Calculations on Fe2S3 (P-31c) with PBEsol yield a density of states N(E) averaged over approximately EF ± 0.4 eV of 0.935 states/eV per atom, a spin polarisation in the vicinity of the Fermi level of -30.15 %, a maximum site-projected spin moment of 0.810 μB and a relative energy E_rel (reference: C2/m structure) of -139.8 meV atom⁻¹.